{"compound": "uranium molybdenum boride (U₅Mo₁₀B₂₄)", "space_group": "Pmmn, #59", "method": "DFT-r2SCAN", "mean Bader charge (U) [e]": 1.51, "mean Bader charge (Mo) [e]": 0.78, "mean Bader charge (B) [e]": -0.64}
{"compound": "La3Au2Ge2", "space_group": "C2/m", "method": "DFT-r2SCAN", "bulk modulus [GPa]": 70}
{"compound": "rhodium vanadium selenide (RhV₂Se₄)", "space_group": "C2/m, #12", "method": "DFT-r2SCAN", "nearest neighbours (V–Se) [Å]": 2.47, "nearest neighbours (Rh–Se) [Å]": 2.51}
{"compound": "CaEuH₂Cl₂", "space_group": "P4mm, #99", "method": "DFT-r2SCAN", "volume [Å³/atom]": 17.6}
{"compound": "SrCo2Al9", "space_group": "P6/mmm", "method": "DFT-r2SCAN", "volume [Å³/atom]": 17.3}
{"compound": "calcium rhodium carbide (Ca₂RhC₂)", "space_group": "P3̄m1, #164", "method": "DFT-r2SCAN", "net magnetic moment [μB/atom]": 0.00}
{"compound": "sodium lithium titanium selenide (Na₂Li₂TiSe₄)", "space_group": "I4̄2m, #121", "method": "r2SCAN+rVV10", "mean Bader charge (Na) [e]": 0.86, "mean Bader charge (Li) [e]": 0.88, "mean Bader charge (Ti) [e]": 1.67, "mean Bader charge (Se) [e]": -1.29}
{"compound": "cesium sodium thorium selenide (Cs₂Na₂ThSe₄)", "space_group": "C2/m, #12", "method": "r2SCAN+rVV10", "distance to the next valence band [eV]": 0.01}
{"compound": "Sc5Co5Ga", "space_group": "Cmcm", "method": "DFT-r2SCAN", "states at the Fermi level per eV per atom of its element (Sc 3d)": 0.54, "states at the Fermi level per eV per atom of its element (Co 3d)": 0.50, "states at the Fermi level per eV per atom of its element (Ga 4s)": 0.024, "states at the Fermi level per eV per atom of its element (Ga 4p)": 0.50}
{"compound": "W₂MoTe₂Se₂S₂", "space_group": "P3m1, #156", "method": "r2SCAN+rVV10", "electrons per atom (filled shells, Te 5p)": 4.1, "band centre from the valence band top (filled shells, Te 5p) [eV]": -3.44, "electrons per atom (filled shells, Se 4p)": 4.2, "band centre from the valence band top (filled shells, Se 4p) [eV]": -3.88, "electrons per atom (filled shells, S 3p)": 4.3, "band centre from the valence band top (filled shells, S 3p) [eV]": -4.73}
{"compound": "silver copper fluoride (Ag₃CuF₆)", "space_group": "R3̄, #148", "method": "DFT-HSE06", "computed band gap [eV]": 1.69}
{"compound": "Ra₂Mn₂OSe₂F₂", "space_group": "I4/mmm, #139", "method": "DFT-r2SCAN", "hole mass (in the ab plane) [m_e]": 1.3}
{"compound": "Pd₈GeSb₂", "space_group": "Immm, #71", "method": "DFT-r2SCAN", "field gradient Vzz (Ge) [×10²¹ V/m²]": 7.26, "field gradient's asymmetry (Ge)": 0.85, "quadrupole coupling size (Ge) [MHz]": 34.4, "highest NQR line (Ge) [MHz]": 5.39, "field gradient Vzz (Sb) [×10²¹ V/m²]": 4.91, "field gradient's asymmetry (Sb)": 0.79}
{"compound": "intermetallic Ru₂Pt₃", "space_group": "R3̄m, #166", "method": "DFT-r2SCAN", "elastic constant (C11) [GPa]": 527, "elastic constant (C12) [GPa]": 209, "elastic constant (C13) [GPa]": 174, "elastic constant (C33) [GPa]": 446, "elastic constant (C44) [GPa]": 61.1, "elastic constant (C14) [GPa]": -14.8}
{"compound": "scandium aluminum antimonide (Sc₅AlSb₂)", "space_group": "I4/mcm, #140", "method": "DFT-r2SCAN", "states at the Fermi level [per eV per atom]": 0.67}
{"compound": "strontium iron molybdenum oxide (Sr₅FeMo₄O₁₅)", "space_group": "P1, #1", "method": "r2SCAN+U", "bulk over shear modulus": 1.95, "longitudinal sound speed [km/s]": 6.97, "transverse sound speed [km/s]": 3.84, "mean sound speed [km/s]": 4.28, "Debye temperature [K]": 547, "minimum lattice thermal conductivity [W/(m K)]": 1.5}